Calculated properties

We ran r²SCAN on alpha-Y2Si2O7 (P-1) (+1% uniaxial strain along [001], other dimensions held) (remark: without LO-TO splitting) and found that its highest Γ-point phonon frequency is 1035 cm⁻¹.

When α-UH2O4 (+3% biaxial strain in the (100) plane) is calculated with r²SCAN (remark: without LO-TO splitting), the highest Γ-point phonon frequency is 3597 cm⁻¹.

We ran SevenNet-l3i5 (machine-learned potential) on tetragonal CsSnTe2 (I4/mcm, tetragonal) (remark: without LO-TO splitting) and found that its highest Γ-point phonon frequency is 113 cm⁻¹.

When rhombohedral ScMg3AlO6 (R3m, rhombohedral) is calculated with MACE-MPA-0 (machine-learned potential) (remark: without LO-TO splitting), the highest Γ-point phonon frequency is 680 cm⁻¹.

When hcp Cd (P63/mmc) (at 4.5 GPa) is calculated with r²SCAN (remark: without LO-TO splitting), the highest Γ-point phonon frequency is 132 cm⁻¹.

When hexagonal MnWC2 (P6_3/mmc, hexagonal) is calculated with LDA (remark: without LO-TO splitting), the highest Γ-point phonon frequency is 773 cm⁻¹.

When tetragonal Cs3Au2Cl3IBr (I-4m2, tetragonal) is calculated with PET-MAD-S 1.6 (machine-learned potential) (remark: without LO-TO splitting), the highest Γ-point phonon frequency is 212 cm⁻¹.

We ran SevenNet-l3i5 (machine-learned potential) on rhombohedral NaBe4Bi3 (R-3m, rhombohedral) (remark: doubtful: it relaxed to a cell whose proportions differ from the given one's by over 8%; without LO-TO splitting) and found that its highest Γ-point phonon frequency is 399 cm⁻¹.